DFT results

Q: What does r²SCAN with HSE06 band edges give for vanadium (V, which isn't a vacancy) on Hf's site in HfSiO4 [I41/amd] (remark: a further charge may be stable; this method missed its lab check)?
A: The highest stable charge q is 1 e and the q_min (lowest stable charge state) is -2 e.

Task: estimate the r²SCAN+rVV10 with HSE06 band edges result for La incorporated on the Sb sublattice in stibnite antimony trisulfide (4c Wyckoff site, 6 S neighbors, mean distance 2.84 Å) (remark: a lower state may be missing; a further charge may be stable).
Answer: highest stable charge q 2 e

Q: What does DD-RSH-CAM give for Pt incorporated on the Zn sublattice in tetragonal Mg1 Se2 Zn1 [P-4m2, #115] (ordered alloy) (remark: a charge may not be stable)?
A: The highest stable charge q is 2 e.

Q: What does HSE give for Sr incorporated on the Al sublattice in cubic Al1 Ga3 P4 [P-43m, #215] (ordered alloy) (remark: a charge may not be stable; not checked against measurements)?
A: The highest stable charge q is 1 e.

Q: What does DD-RSH-CAM give for Sn on Al's site in InAl3P4 [P-43m] (an ordered alloy) (remark: a further charge may be stable; this method missed its lab check)?
A: The highest stable charge q is 1 e and the q_min (lowest stable charge state) is 0.00 e.

Q: What does DD-RSH-CAM give for B incorporated on the P sublattice in cubic Al3 Ga1 P4 [P-43m, #215] (ordered alloy)?
A: The highest stable charge q is 1 e and the q_min (lowest stable charge state) is -2 e.

Q: What does HSE give for Pt on Ti's site in tetragonal PbTiO3 [P4mm]?
A: The highest stable charge q is 1 e and the q_min (lowest stable charge state) is -4 e.

Task: estimate the HSE result for C incorporated on the O sublattice in tetragonal perovskite barium titanate (2c Wyckoff site, 2 Ti neighbors, mean distance 1.99 Å) (remark: the perfect host is probably unstable at 0 K; a further charge may be stable).
Answer: highest stable charge q 6 e

Q: What does HSE give for Au on B's site in BN [F-43m]?
A: The highest stable charge q is 1 e and the q_min (lowest stable charge state) is -2 e.

Task: estimate the r²SCAN with HSE06 band edges result for Na on In's site in InAl3As4 [P-43m] (an ordered alloy).
Answer: highest stable charge q 0.00 e and q_min (lowest stable charge state) -2 e

Task: estimate the r²SCAN+rVV10 with HSE06 band edges result for Cu incorporated on the Sb sublattice in monoclinic Bi1 Sb1 Te3 [P2/m, #10] (ordered alloy) (remark: a further charge may be stable; this method missed its lab check).
Answer: highest stable charge q 0.00 e and q_min (lowest stable charge state) -2 e

Q: What does HSE give for W incorporated on the Al sublattice in tetragonal Al1 Ga1 Sb2 [P-4m2, #115] (ordered alloy)?
A: The highest stable charge q is 1 e.

Task: estimate the r²SCAN+rVV10 with HSE06 band edges result for Br incorporated on the As sublattice in cubic Al1 As4 In3 [P-43m, #215] (ordered alloy).
Answer: highest stable charge q 2 e and q_min (lowest stable charge state) 0.00 e

Task: estimate the HSE result for Ge incorporated on the Se sublattice in monoclinic arsenic triselenide (4e Wyckoff site, 2 As neighbours, mean distance 2.43 Å) (remark: a charge may not be stable; a further charge may be stable).
Answer: highest stable charge q 4 e

Q: What does HSE give for Na incorporated on the Ge sublattice in zincblende GeSi?
A: The highest stable charge q is 1 e.

Q: What does r²SCAN+rVV10 with HSE06 band edges give for O in an interstitial position in rhombohedral Bi3 Sb1 Te6 [R-3m, #166] (ordered alloy) (remark: a charge may not be stable; a lower state may be missing; this method missed its lab check)?
A: The highest stable charge q is 0.00 e and the q_min (lowest stable charge state) is -2 e.